DFT results

Formula  System  Theory  Remark  Result
reaction Ir(CH2CHCHCH2)(Cp)* → Ir(CH2CHCHCH2)* + (Cp)* on Ir(211) precovered with 5.5 H per nm²  surface cell area 1.82 nm²  harmonic transition-state theory on RPBE//rev-vdW-DF2  the barrier may be far too high, as the path may not begin at the reactant's lowest pose; DFT didn't follow the whole path; may be too fast, as any rise to the separated fragments isn't counted  log10 of the forward rate constant in s⁻¹ (200 °C) -8.1; log10 of the forward rate constant in s⁻¹ (300 °C) -4.6; log10 of the forward rate constant in s⁻¹ (400 °C) -2.1; log10 of the reaction probability per collision from the gas (300 °C, if the layer doesn't block it) -13.0
surface reaction of adsorbed Al(C$_2$H$_5$)$_3$Cl with adsorbed Cu, giving adsorbed Al(C$_2$H$_5$)$_2$Cl and Cu(C$_2$H$_5$), on the mixed Al/Cu-terminated (101) face of θ-CuAl$_2$  -  harmonic transition-state theory on r2SCAN+rVV10//rev-vdW-DF2  the same calculation in rev-vdW-DF2 missed its lab check on barriers; only an estimate, as no saddle converged  log10 of the forward rate constant in s⁻¹ (200 °C, per site at unit coverages) 9.3; log10 of the forward rate constant in s⁻¹ (300 °C, per site at unit coverages) 9.7; log10 of the forward rate constant in s⁻¹ (400 °C, per site at unit coverages) 10.0; log10 of the backward rate constant in s⁻¹ (300 °C, per site at unit coverages) 2.5
reaction Ru(MeCp)2* → Ru(MeCp)* + (MeCp)* on Ru(0001) precovered with 1.3 (MeCp) per nm²  surface cell area 1.59 nm²  harmonic transition-state theory on rev-vdW-DF2  this method missed its lab check on clean surfaces' barriers; DFT didn't follow the whole path; may be too fast, as any rise to the separated fragments isn't counted  log10 of the forward rate constant in s⁻¹ (200 °C) -1.5; log10 of the forward rate constant in s⁻¹ (300 °C) 1.1; log10 of the forward rate constant in s⁻¹ (400 °C) 2.9; log10 of the reaction probability per collision from the gas (300 °C, if the layer doesn't block it) -7.5
the reaction CH3O* → CH3* + O* on Si-terminated HfSi(210) (axes b < c < a)  -  harmonic transition-state theory on RPBE//rev-vdW-DF2  a structure isn't fully relaxed  log10 of the forward rate constant in s⁻¹ (200 °C) -4.2; log10 of the forward rate constant in s⁻¹ (300 °C) -1.2; log10 of the forward rate constant in s⁻¹ (400 °C) 0.8; log10 of the backward rate constant in s⁻¹ (300 °C, per site at unit coverages) -3.8
reaction Mo(C6H6)* → Mo(cyclo[CCHCHCHCHCH])* + H* on Mo(321)  -  harmonic transition-state theory on optB88-vdW//rev-vdW-DF2  the same calculation in rev-vdW-DF2 missed its lab check on barriers; an adsorbate's ring lies on the surface, and has nearly left its metal; the barrier may be too low, as DFT didn't follow the whole path  log10 of the forward rate constant in s⁻¹ (200 °C) 6.4; log10 of the forward rate constant in s⁻¹ (300 °C) 7.6; log10 of the forward rate constant in s⁻¹ (400 °C) 8.5; log10 of the backward rate constant in s⁻¹ (300 °C, per site at unit coverages) 3.3
reaction Mo(CH3NCH2)* → Mo* + CH3NCH2* on Mo/Si-terminated tetragonal MoSi2(110)  -  harmonic transition-state theory on rev-vdW-DF2  this method missed its lab check on barriers; the saddle has no imaginary mode on a rigid slab  log10 of the forward rate constant in s⁻¹ (200 °C) 4.8; log10 of the forward rate constant in s⁻¹ (300 °C) 6.1; log10 of the forward rate constant in s⁻¹ (400 °C) 6.9; log10 of the backward rate constant in s⁻¹ (300 °C, per site at unit coverages) 6.4
reaction Zr(MeCp)* → Zr(cyclo[C(CH3)CHCCHCH])* + H* on Al-terminated D023-ZrAl3(110)  -  harmonic transition-state theory on rev-vdW-DF2  this method missed its lab check on barriers  log10 of the forward rate constant in s⁻¹ (200 °C) -4.7; log10 of the forward rate constant in s⁻¹ (300 °C) -1.7; log10 of the forward rate constant in s⁻¹ (400 °C) 0.4; log10 of the backward rate constant in s⁻¹ (300 °C, per site at unit coverages) 2.9
reaction Ru(cyclo[CCHCHCHCH])* → Ru* + cyclo[CCHCHCHCH]* on Ru/Si-terminated CsCl-type RuSi(110) precovered with 14.4 Si per nm²  surface cell area 0.97 nm²  harmonic transition-state theory on optB88-vdW//rev-vdW-DF2  the same calculation in rev-vdW-DF2 missed its lab check on clean surfaces' barriers; the surface itself rearranges; the layer rearranges into a higher form than its reference, and a lower one may exist; an adsorbed state may be short-lived; only an estimate, as no saddle converged  log10 of the forward rate constant in s⁻¹ (200 °C) -6.5; log10 of the forward rate constant in s⁻¹ (300 °C) -3.0; log10 of the forward rate constant in s⁻¹ (400 °C) -0.5